First-principles data

formula & case & functional & remark & core-level Hf 4f7/2 binding-energy shift (relative to the substrate's own line) [eV] & initial-state part of the Hf 4f7/2 shift (relative to the substrate's own line) [eV] & final-state (screening) part of the Hf 4f7/2 shift (relative to the substrate's own line) [eV] \\
\hline
monoclinic HfO$_{2}$($\bar{1}$11) hydroxylated to 2.3 bridged and 2.3 terminal OH groups/nm² & surface Hf atom (bonded to 6 O, and to Cl of the adsorbate; 2.0 Å below the adsorbate-free surface's top heavy atom) beside reacted SiMe3Cl (split into C3H9Si (on O) and Cl (on Hf)), surface coverage 0.76 nm⁻² & r2SCAN ΔSCF on r2SCAN+rVV10 geometries & its lab check passed, but had no case like this; other products may be lower; less sure for a transition metal in a compound & 0.10 & 0.08 & 0.02 \\